Simulation summary

crystal & symmetry & system & functional & calculated minimum direct energy gap [eV] & observed \\
\hline
cesium bromide & Pm$\bar{3}$m & at the lattice parameters of TlBr & evGW@r²SCAN & 7.687 & unstrained CsBr (CsCl type, Pm-3m): band gap 7.3 eV (mostly low-temperature values) \\
Cs$_{2}$AuRhCl$_{6}$ & Fm$\bar{3}$m & - & DFT-HSE06 & 1.679 & - \\
Na2UO4 & Pbam & +4.5% shear strain between [100] and [010] & DD-RSH-CAM & 6.048 & - \\
C$_{6}$H$_{2}$F$_{4}$O$_{2}$ & P2$_{1}$/c & pressurized to 0.5 GPa & HSE06+D3 & 4.338 & - \\